Simulation summary

Cs3MnCl5 (space group I4/mcm) was studied in PET-OMat-S (machine-learned potential), where its G_Hill equals 5.52 GPa, its Hill Young's modulus EH equals 14.14 GPa, its C11 equals 15.11 GPa, its C12 equals 6.90 GPa, its C13 equals 9.07 GPa and its C33 equals 17.78 GPa. KAuH₃ (space group I4/mmm, tetragonal) was studied in PET-OMat-S (machine-learned potential), where its G_Hill equals 9.31 GPa, its Hill Young's modulus EH equals 22.83 GPa, its C11 equals 24.81 GPa, its C12 equals 7.44 GPa, its C13 equals 7.59 GPa and its C33 equals 30.73 GPa. Within rev-vdW-DF2, Sn2PtSe6 (space group P-3m1) is found to have a G_Hill of 19.67 GPa, a Hill Young's modulus EH of 50.51 GPa, a C11 of 115.7 GPa, a C12 of 39.69 GPa, a C13 of 24.87 GPa and a C33 of 29.40 GPa. RbInBiH (space group P3m1, trigonal) (on the lattice of RbGaBiH) was studied in MACE-MPA-0 (machine-learned potential), where its G_Hill equals 11.54 GPa, its Hill Young's modulus EH equals 31.17 GPa, its C11 equals 60.47 GPa, its C12 equals 33.04 GPa, its C13 equals 28.62 GPa and its C33 equals 33.34 GPa.